Simulation summary

TASK on r²SCAN+rVV10 geometries run on shorted metal-ferroelectric-metal structure of Pca2_1 Hf0.5Zr0.5O2(001) with W(110) as top and bottom electrodes, film of 8 cation layers, cation-ordered alloy, lattice-matched bcc W, sharp interfaces and one domain, cubic fluorite as the P = 0 reference, first metal plane of the top electrode made of Nb, P down, away from the top interface (remark: the same calculation in HSE06 missed its lab check) finished: electron barrier (interface that the polarization points away from) = 1.45 eV, electron barrier (interface that the polarization points toward) = 2.39 eV, hole barrier (interface that the polarization points away from) = 3.92 eV, hole barrier (interface that the polarization points toward) = 2.97 eV
HSE06 band edges on the r²SCAN+rVV10 line-up run on shorted metal-ferroelectric-metal structure of Pca2_1 Hf0.5Zr0.5O2(001) with O-terminated RuO2(100) as top and bottom electrodes, 8 cation planes thick, ordered alloy, rutile RuO2 strained to fit the film, abrupt single-domain model, polarization counted from cubic fluorite, with 1 O added for each outermost cation at its top interface, polarized toward the top interface (remark: this method missed its lab check; carriers spilled into the film in r2SCAN+rVV10, so barriers and fields reflect a pinned band edge, not the interface) finished: electron barrier (interface that the polarization points away from) = 4.08 eV, electron barrier (interface that the polarization points toward) = 5.58 eV, hole barrier (interface that the polarization points away from) = 1.75 eV, hole barrier (interface that the polarization points toward) = 0.25 eV